DFT results

## PdSc2Si3 in P63/mmc
DFT-r2SCAN results
modulus of rigidity (G): 65 GPa
E-modulus: 165 GPa

## ClF8P in P-1
r²SCAN+rVV10 results
modulus of rigidity (G): 7 GPa
E-modulus: 18 GPa

## AuCsCuNbTe4 in Pna21
r²SCAN+rVV10 results
modulus of rigidity (G): 12 GPa
E-modulus: 31 GPa

## GeOs2Si2 in Pbcn
DFT-r2SCAN results
modulus of rigidity (G): 132 GPa
E-modulus: 332 GPa

## HfO4Sn in C2/c
DFT-r2SCAN results
modulus of rigidity (G): 90 GPa
E-modulus: 237 GPa

## LiRaN in Pnma
r²SCAN+rVV10 results
modulus of rigidity (G): 11 GPa
E-modulus: 31 GPa

## Li2PtSi in F-43m
DFT-r2SCAN results
modulus of rigidity (G): 52 GPa
E-modulus: 136 GPa

## Ag4CuI5 in C2/m
r²SCAN+rVV10 results
modulus of rigidity (G): 7 GPa
E-modulus: 18 GPa